Simulation summary

Mo₂OsTa₆ (space group C2/m, #12) was studied in r2SCAN, where its Fermi-level density of states equals 0.44 per eV per atom.
Within r2SCAN, Hf₆Rh₅V (space group Pmmn, #59) is found to have a Fermi-level density of states of 0.47 per eV per atom.
Within r²SCAN+U, Cr₂O₆Pt (space group Pnnm, #58) is found to have a Fermi-level density of states of 0.15 per eV per atom.
Within r2SCAN, La₃S₅ (space group P6₃/mcm, #193) is found to have a Fermi-level density of states of 0.062 per eV per atom.
AgCl₆Re (space group R3̄, #148) was studied in r2SCAN, where its Fermi-level density of states equals 0.47 per eV per atom.
Within r2SCAN, LaCu2As2 (space group P4/nmm) is found to have a Fermi-level density of states of 0.18 per eV per atom.
Ge₃La₂Rh₄ (space group Cmce, #64) was studied in r2SCAN, where its Fermi-level density of states equals 0.42 per eV per atom.
ordered Ba₀.₅Ca₀.₅Pd₅ (space group Pmmm, #47) was studied in r2SCAN, where its Fermi-level density of states equals 0.90 per eV per atom.
Ag₂Al₂Au₅ (space group C2/m, #12) was studied in r2SCAN, where its Fermi-level density of states equals 0.28 per eV per atom.
MgPdPtZn (space group I4̄m2, #119) was studied in r2SCAN, where its Fermi-level density of states equals 0.20 per eV per atom.
Within r2SCAN, Sr2RhHfO6 (space group Fm-3m) is found to have a Fermi-level density of states of 0.33 per eV per atom.
NbPd2Zn (space group P4/mmm) was studied in r2SCAN, where its Fermi-level density of states equals 0.47 per eV per atom.
Within r2SCAN, NbTa₁₄W (space group Cmmm, #65) is found to have a Fermi-level density of states of 1.13 per eV per atom.
Ag₃Y₂ (space group Fdd2, #43) was studied in r2SCAN, where its Fermi-level density of states equals 0.90 per eV per atom.
Co₄Fe₃Pt (space group P4/mmm, #123) was studied in r2SCAN, where its Fermi-level density of states equals 0.54 per eV per atom.
MoV₃Zr₂ (space group R3̄m, #166) was studied in r2SCAN, where its Fermi-level density of states equals 1.23 per eV per atom.
Within r2SCAN, CuGa₆Ir₅ (space group P2/m, #10) is found to have a Fermi-level density of states of 0.25 per eV per atom.
Within r2SCAN, Al₆NbTi₅ (space group Immm, #71) is found to have a Fermi-level density of states of 0.57 per eV per atom.
Within r2SCAN, CoEuOSe (space group P6₃mc, #186) is found to have a Fermi-level density of states of 0.35 per eV per atom.
Within r2SCAN, Ag₂BiO₃ (space group Pnna, #52) is found to have a Fermi-level density of states of 0.055 per eV per atom.
Ni₆SbSn (space group P4/mmm, #123) was studied in r2SCAN, where its Fermi-level density of states equals 0.45 per eV per atom.
BaIr2Sn2 (space group I4/mmm) was studied in r2SCAN, where its Fermi-level density of states equals 0.86 per eV per atom.
ZrNi4Ga2Al (space group R-3m) was studied in r2SCAN, where its Fermi-level density of states equals 0.60 per eV per atom.
AlMg₆Zn₂ (space group Immm, #71) was studied in r2SCAN, where its Fermi-level density of states equals 0.34 per eV per atom.
Ca₂RhZn₃ (space group R3̄m, #166) was studied in r2SCAN, where its Fermi-level density of states equals 0.56 per eV per atom.
Within r2SCAN, Ta4FeC2 (space group Cmcm) is found to have a Fermi-level density of states of 0.42 per eV per atom.
CaIn₄Rh (space group Pmma, #51) was studied in r2SCAN, where its Fermi-level density of states equals 0.21 per eV per atom.
GeTeTh (space group I4/mmm, #139) was studied in r²SCAN+rVV10, where its Fermi-level density of states equals 0.20 per eV per atom.
CoFe (space group Amm2, #38) was studied in r2SCAN, where its Fermi-level density of states equals 0.55 per eV per atom.
AuBiAs2 (space group C2/m) was studied in r2SCAN, where its Fermi-level density of states equals 0.30 per eV per atom.
Bi₃Ge₃Y₁₀ (space group P6̄2m, #189) was studied in r2SCAN, where its Fermi-level density of states equals 0.66 per eV per atom.
Within r2SCAN, IrO₇Sr₃Ti (space group I4mm, #107) is found to have a Fermi-level density of states of 0.16 per eV per atom.